Q: What does DD-PBE0 on HSE06 geometries give for Mg on Al's site next to interstitial H in α-Al2O3 in R-3c (charge +2, spin 1, about C1 symmetry, nucleus: Al with 6 O at 1.83 to 2.00 Å, 3.26 Å from the atom with the most spin) (remark: the isotropic part lacks core polarization)?
A: The a_iso(²⁷Al) is -13.1 MHz and the b(²⁷Al) = (A∥ − A_iso)/2 is 0.64 MHz.